Within PBEsol, InGa2Al3As6 (P3m1) is found to have a lowest optical-branch frequency at the BZ center (negative for an imaginary mode) of 34.02 1/cm, a lattice thermal conductivity at 300 K, averaged over x, y and z of 18.69 W/m-K, an in-plane (⊥ c) lattice thermal conductivity at 300 K of 22.39 W/m-K and a direction-averaged lattice contribution to the thermal conductivity at 300 K with every element isotopically pure of 18.83 W/m-K.